Computed values

DFT-r2SCAN predicts that an O atom (bonded to 2 Ga and 1 Zn at 1.83 to 1.86 Å) in underdense amorphous InGaZnO4 of density 5.53 g/cm³ (defect-free, melt-quenched sample 8) (remark: such values missed their lab check; a learned potential made the glass) has a ¹⁷O quadrupolar coupling constant C_Q of 4.85 MHz and an electric field gradient asymmetry parameter of 0.19.